## monoclinic HfO<sub>2</sub>, silicon–tantalum defect pair (Si<sub>Hf</sub>–Ta<sub>Hf</sub>), charge 0, spin 1/2, about C1 symmetry, nucleus: O with 1 Si at 1.70 Å and 2 Hf at 2.13 Å, 1.7 Å from the atom with the most spin
r2SCAN on HSE06 geometries results
remark: in a test radical the isotropic part was over 25% off the all-electron value
isotropic ¹⁷O HFCC: -29.6 MHz
anisotropic ¹⁷O hyperfine coupling constant b (A∥ = a + 2b): -7.23 MHz

## ordered Hf<sub>0.5</sub>Zr<sub>0.5</sub>O<sub>2</sub> (space group Pc), silver-for-hafnium substitution (Ag<sub>Hf</sub>), polar orthorhombic phase, Hf and Zr in alternate (001) planes, charge 0, spin 1/2, about C1 symmetry, nucleus: O with 2 Zr at 2.09 to 2.10 Å, 1 O at 2.20 Å, 1 Ag at 2.53 Å and 1 Hf at 2.69 Å, with the most spin
DD-PBE0 on HSE06 geometries results
isotropic ¹⁷O HFCC: -38.5 MHz
anisotropic ¹⁷O hyperfine coupling constant b (A∥ = a + 2b): -89.9 MHz
electric quadrupole interaction constant eQV_zz/h of O-17: -9.67 MHz
N↑ − N↓ in the atom's Voronoi cell: 0.557 electrons

## monoclinic ZrO<sub>2</sub> (space group P2<sub>1</sub>/c), gold-for-zirconium substitution (Au<sub>Zr</sub>), charge -2, spin 1/2, about C1 symmetry, nucleus: O with 3 Zr at 2.15 to 2.22 Å and 1 Au at 2.22 Å, 2.22 Å from the atom with the most spin
PBEsol on HSE06 geometries results
isotropic ¹⁷O HFCC: -64.2 MHz
anisotropic ¹⁷O hyperfine coupling constant b (A∥ = a + 2b): -20.0 MHz
electric quadrupole interaction constant eQV_zz/h of O-17: -2.96 MHz
N↑ − N↓ in the atom's Voronoi cell: 0.129 electrons

## α-Al<sub>2</sub>O<sub>3</sub> (space group R-3c), hafnium–lanthanum defect pair (Hf<sub>Al</sub>–La<sub>Al</sub>), charge 0, spin 1/2, about C3 symmetry, nucleus: O with 2 Al at 1.83 to 1.84 Å, 1 Hf at 2.11 Å and 1 La at 2.48 Å, 2.11 Å from the atom with the most spin, mean of 3 alike
r2SCAN on HSE06 geometries results
remark: in a test radical the isotropic part was over 25% off the all-electron value
isotropic ¹⁷O HFCC: -5.73 MHz
anisotropic ¹⁷O hyperfine coupling constant b (A∥ = a + 2b): -3.76 MHz

## α-quartz SiO<sub>2</sub>, bismuth-for-silicon substitution (Bi<sub>Si</sub>), charge 0, spin 1/2, about C1 symmetry, nucleus: O with 1 Si at 1.60 Å and 1 Bi at 2.02 Å, 3.15 Å from the atom with the most spin
HSE06 results
isotropic ¹⁷O HFCC: -55.5 MHz
anisotropic ¹⁷O hyperfine coupling constant b (A∥ = a + 2b): -11.4 MHz
electric quadrupole interaction constant eQV_zz/h of O-17: -6.11 MHz
quadrupole asymmetry parameter: 0.45
N↑ − N↓ in the atom's Voronoi cell: 0.062 electrons
s-projected spin magnetization within the atom's PAW sphere: 0.007 electrons

## wurtzite ZnO (space group P63mc), Ag on Zn's site next to N on O's site, charge +1, spin 1/2, about Cs symmetry, nucleus: O with 4 Zn at 1.94 to 1.98 Å, 4.08 Å from the atom with the most spin, mean of 2 alike
PBEsol on HSE06 geometries results
remark: this charge is never the stable one; the ground state is unsure
isotropic ¹⁷O HFCC: 2.29 MHz
anisotropic ¹⁷O hyperfine coupling constant b (A∥ = a + 2b): 0.62 MHz
electric quadrupole interaction constant eQV_zz/h of O-17: -0.60 MHz
N↑ − N↓ in the atom's Voronoi cell: -0.004 electrons

## MgO (space group Fm-3m), Sc on Mg's site next to Ti on Mg's site, charge 0, spin 3/2, about C2v symmetry, nucleus: O with 4 Mg at 2.01 to 2.14 Å, 1 Sc at 2.12 Å and 1 Ti at 2.17 Å, 2.17 Å from the atom with the most spin, mean of 2 alike
DD-PBE0 on HSE06 geometries results
isotropic ¹⁷O HFCC: 1.70 MHz
anisotropic ¹⁷O hyperfine coupling constant b (A∥ = a + 2b): 1.76 MHz
electric quadrupole interaction constant eQV_zz/h of O-17: 0.60 MHz
N↑ − N↓ in the atom's Voronoi cell: 0.087 electrons

## argutite (GeO<sub>2</sub>), osmium-for-germanium substitution (Os<sub>Ge</sub>), charge +1, spin 3/2, about D2h symmetry, nucleus: O with 2 Ge at 1.89 Å and 1 Os at 1.94 Å, 1.94 Å from the atom with the most spin, mean of 2 alike
DD-PBE0 on HSE06 geometries results
remark: the ground state is unsure
isotropic ¹⁷O HFCC: -0.56 MHz
anisotropic ¹⁷O hyperfine coupling constant b (A∥ = a + 2b): -3.89 MHz
electric quadrupole interaction constant eQV_zz/h of O-17: 7.17 MHz
N↑ − N↓ in the atom's Voronoi cell: 0.102 electrons